DFT results

We ran r2SCAN0 on cubic mercury telluride (F-43m) and found that its computed least direct gap is 0.64 eV. Measurements on HgTe (F-43m) find a band gap of 0.0 eV (300 K).

We ran PBE0 on triclinic B4Be4Na2O11 (P1) (single point on the r2SCAN geometry) and found that its computed band gap is 7.61 eV.

We ran r2SCAN+D3 on WOF4 (P-1) (remark: D3 may have made this false) and found that its formation energy is -2.77 eV/atom. In the lab, WOF4 (C2/m) shows a formation enthalpy of -1407 kJ/mol (298 K).

When orthorhombic Cs2CuNbSe4 (Fddd) (using the r2SCAN-rVV10 relaxed structure) is calculated with G0W0 and the Bethe-Salpeter equation, for the lowest exciton, which may be dark or indirect (remark: estimated for the indirect exciton, with the direct one at 2.18 eV), the computed optical gap is 1.87 eV.

When CaF2 (Fm-3m) is calculated with r2SCAN+rVV10, the cohesive energy is 5.62 eV per atom. Experimentally, it has a cohesive energy of 1548 kJ/mol (298 K, enthalpy of atomization at 25 C).

We ran B3LYP on perovskite KMgF3 (Pm-3m) (remark: the highest polar mode's) and found that its TO phonon at Γ is 432 cm⁻¹.

We ran r²SCAN on NbBr5 (P-1) and found that its cohesive energy is 3.20 eV per atom.

When SbSeI (Pnma) is calculated with LDA, the computed band gap is 1.20 eV. Measurements on it find an optical gap of 1.63 eV (optical absorption).